Calculated properties

When the (110) face of AgCaGe2 [Pnma] (9.2 Å film) is calculated with PBEsol, the calculated bandgap is 0.00 eV.